Calculated properties

| compound | symmetry | case | functional | result |
|---|---|---|---|---|
| Ba₂RuZnN | P4/mmm, no. 123 | - | DFT-LDA | calculated band gap E_g 0.00 eV |
| CoNiSi₂ | P4mm, no. 99 | at the lattice parameters of PtNiSi₂ | AM05 | electronic density of states near the Fermi level (within about 0.2 eV) 0.640 states/eV per atom; avg. Fermi velocity v_F 2.623 10⁵ m/s; spin polarisation in the vicinity of the Fermi level -24.25 %; maximum local spin moment 0.121 μ_B |
| Pt₂AgZn | P4/mmm, no. 123 | - | r2SCAN+D3(BJ)-ATM | electronic density of states near the Fermi level (within about 0.2 eV) 0.304 states/eV per atom |
| In₂Al₃N₅ | I-4m2, no. 119 | - | r2SCAN meta-GGA | V/N 12.3 Å3/atom |